First-principles data

a 6-atom Bi cluster on Si(111), with one H on each top Si atom, lowest form found, unreacted with the surface by r²SCAN+rVV10 (remark: this method missed its lab check) → binding energy per atom against free atoms (positive if bound) 2.04 eV, energy to split into adsorbed clusters of 4 and 2 atoms 1.50 eV, energy to split into adsorbed clusters of 3 and 3 atoms 2.62 eV
w-AlN:B with B at 16.7% of cation sites, (0001) film, -1% epitaxial strain, one Al40B8N48 SQS supercell by LDA (remark: not checked against measurements) → static permittivity perpendicular to c (at fixed strain) 8.47, static permittivity along c (at fixed strain) 10.10
hexagonal HfMoP (space group #189), at the r2SCAN equilibrium geometry by LAK → product ρλ of resistivity and mean free path (constant mean free path, along a) 40.0 ×10⁻¹⁶ Ω m², product ρλ of resistivity and mean free path (constant mean free path, along c) 16.3 ×10⁻¹⁶ Ω m², product ρλ of resistivity and mean free path (constant mean free path, from the conductivity's mean over directions) 26.9 ×10⁻¹⁶ Ω m²
interstitial H near the SiO2/Si0.75Ge0.25(110) interface, with the Si0.75Ge0.25 strained to Si, 0.6 Å into the Si0.75Ge0.25 from interface 2, bonded to 1 O at charge +1, bonded to 1 Si at charge -1 by r2SCAN (remark: one site in one model; its depth differs with its charge; the same calculation in HSE06 missed its lab check) → effective correlation energy U (charge 0) -0.40 eV
initially bare Ni(111), after adsorbing 6.4 S per nm², 0.62 nm² cell by r²SCAN+rVV10 (remark: its electronic state is in doubt) → mean Bader charge before the modification (surface Ni bonded to 1 S of the added atoms) -0.04 e, mean Bader charge after the modification (surface Ni bonded to 1 S of the added atoms) 0.15 e, mean length of the intact back bonds to Ni before the modification (surface Ni bonded to 1 S of the added atoms) 2.446 Å, mean length of the intact back bonds to Ni after the modification (surface Ni bonded to 1 S of the added atoms) 2.453 Å
cubic MgO (space group #225), Ti_{Mg} defect, net charge +2 per defect, number density 1 x 10^20/cm^3, scattering by free charge carriers excluded by PBEsol (partly with r²SCAN force constants) + T-matrix and Boltzmann transport (remark: the same calculation in r2SCAN missed its lab check on dopants that give free carriers; the defect's scattering is probably a little low) → lattice thermal conductivity at 200 K 65.5 W/(m K), lattice thermal conductivity at 400 K 32.7 W/(m K), lattice thermal conductivity at 600 K 21.5 W/(m K)
CH3N* on Si-terminated Mo5Si3(110) by optB88-vdW//rev-vdW-DF2 (remark: the same calculation in rev-vdW-DF2 missed its lab check) → formation energy (against CH4(g), NH3(g) and H2(g)) -0.27 eV
gas-phase ion-pair formation e⁻ + SiCl3(OiPr) → SiCl3⁻ + OiPr⁺ (rearranged) + e⁻ by B2GP-PLYP-D3(BJ)//ωB97X-D3(BJ) (remark: not checked against measurements) → thermochemical threshold energy at 0 K 7.88 eV
product complex of the gas-phase reaction Hf(N(CH3)2)3Cp + SiH3OH → Hf(N(CH3)2)2(OSiH3)Cp + HN(CH3)2, singlet; second reactant: a molecular model of a lone silanol, in its smallest model; surface modeled: silica by ωB97X-D3(BJ) → Hf-N distance (bond that the reaction breaks) 2.52 Å, Hf-N Mayer bond order (bond that the reaction breaks) 0.29, H-O distance (bond that the reaction breaks) 2.58 Å, H-O Mayer bond order (bond that the reaction breaks) 0.00, Hf-O distance (bond that the reaction forms) 2.04 Å, Hf-O Mayer bond order (bond that the reaction forms) 0.77
a free-standing (100) film of 6 cation layers cut from antipolar orthorhombic (Pbca) ZrO2, indexed on a 10.1 × 5.3 × 5.1 Å cell, with 2 × (O replaced by NH) on each face per 27 Å² cell by one-shot HSE06 on r²SCAN+rVV10 orbitals and geometries (remark: not checked against measurements) → surface energy (mean of both faces, relative to the crystal and free NH3 and H2O at 0 K) 2.76 J/m2, energy relative to the bulk monoclinic (P21/c) phase and free NH3 and H2O at 0 K 823.0 meV per cation, energy of the crystal that it was cut from relative to the bulk monoclinic (P21/c) phase 54.5 meV per cation, energy change from the bare film (per O replaced by NH, taking up NH3 and giving off H2O, negative if favorable) 0.840 eV
otherwise H-passivated Si(001)-2×1 surface, reaction SiCl3* + H* → SiCl2* + HCl(g) (elimination from an adsorbed fragment; the group's Cl leaves with the other site's H, and its Si atom bonds to that site) at the two atoms of one dimer (Ge-SiCl3 and Ge-H), surface supercell of 2.36 nm² by transition-state theory on HSE06-D3(BJ)//r²SCAN+rVV10 (remark: not checked against measurements) → log10 of the rate constant of crossing the barrier in s⁻¹ (400 °C) -7.0, log10 of the rate constant of crossing the barrier in s⁻¹ (600 °C) -2.1, log10 of the rate constant of crossing the barrier in s⁻¹ (800 °C) 0.9, log10 of the rate constant of crossing the barrier in s⁻¹ (1000 °C) 3.0
an interstitial O2 molecule in amorphous In-Zn oxide (In:Zn = 1:2), at a site beside a void where it rests at charge 0 as a triplet O2 molecule, with O bonded to no metal, and O bonded to no metal, Fermi level at the conduction band minimum, against O2 gas by HISS (remark: a learned potential made the glass; not checked against measurements, and a related check on crystals missed; without dispersion; one site in one model) → formation energy (charge 0) 1.16 eV, formation energy (charge -1) 0.24 eV, formation energy (charge -2) -0.90 eV
clean Rh(111), F atom (bonded to Rh of the surface; one of 2 alike) of reacted SF6 (split into F3S (on Rh) and 3 × F (on Rh)), surface coverage 1.01 nm⁻² by RPBE ΔSCF on r²SCAN+rVV10 geometries (remark: its lab check passed, but had no case like this; other products may be lower) → core-level F 1s binding energy (from the Fermi level, calibrated to one measured line) 682.82 eV
dissociative attachment process e + GeFBr3 → Br⁻ + GeFBr2 in the gas phase by CCSD(T)//ωB97X-D3(BJ) (remark: not checked against measurements) → thermochemical threshold energy at 0 K -0.06 eV
Nb2CS2 (space group R-3m), r2SCAN structure by HSE06 + Boltzmann transport with a constant mean free path (remark: not checked against measurements; without dispersion, so weakly bound layers or chains may lie too far apart) → transverse orbital magnetoresistance Δρ/ρ (averaged over three axes, with field times mean free path at 100 T nm) 1.5 %, transverse orbital magnetoresistance Δρ/ρ (averaged over three axes, with field times mean free path at 1000 T nm) 54 %, longitudinal orbital magnetoresistance Δρ/ρ (averaged over three axes, with field times mean free path at 100 T nm) 0.78 %, longitudinal orbital magnetoresistance Δρ/ρ (averaged over three axes, with field times mean free path at 1000 T nm) 21 %
the sublimation In2(C6H12NO)2(Me)4(s) → In2(C6H12NO)2(Me)4(g) (C6H12NO has SMILES CC([O-])=NC(C)(C)C), molecular crystal, space group P-1, hypothetical packing copied from the Al analogue by r²SCAN+rVV10//rev-vdW-DF2 (remark: the same calculation in rev-vdW-DF2 missed its lab check on differences between like compounds) → static sublimation energy (no vibrations) 127.6 kJ/mol, sublimation enthalpy at 298 K 120.5 kJ/mol